PET-OMat, by classical dynamics run on SrDy3Si4 in P21/m, monoclinic, element: Si, temperature: 1200, vacancies: 2 finished: Ea for Si diffusion (2% Si-site vacancies, uMLIP-MD) = 0.44 eV